[SevenNet-0 (machine-learned potential)] MgZnO₂ (010) surface in Cm, 8.2 Å film: surface energy = 1.13 J/m²
[DFT-r2SCAN] FeNiB2 in Pmn21, (100) surface, 6.1 Å film (remark: doubtful: it includes the strain energy of another functional's geometry): surface energy = 3.22 J/m²
[DFT-PBE] β-strontium disilicide (110) surface in I4₁/amd, 6.3 Å film: surface energy = 0.65 J/m²
[PW91] Zr3CN2 in Immm, (010) surface, 9.3 Å film (remark: doubtful: it includes the strain energy of another functional's geometry): surface energy = 1.41 J/m²
[optB88-vdW] fcc cobalt (111) surface, 10.2 Å film (remark: doubtful: it includes the strain energy of another functional's geometry): surface energy = 2.48 J/m² [measured: Co (Fm-3m): mean surface energy = 2.282 J/m² (high temperature, near melting point)]
[DFT-r2SCAN] beta-thorium tetrachloride (110) surface, 14.9 Å film: surface energy = 0.30 J/m²
[SCAN] MoWSi₄ (010) surface in Cmmm, 11.7 Å film (remark: doubtful: it includes the strain energy of another functional's geometry): surface energy = 2.66 J/m²
[DFT-PBEsol] α-sodium disulfide (10-10) surface, 11.0 Å film: surface energy = 0.48 J/m²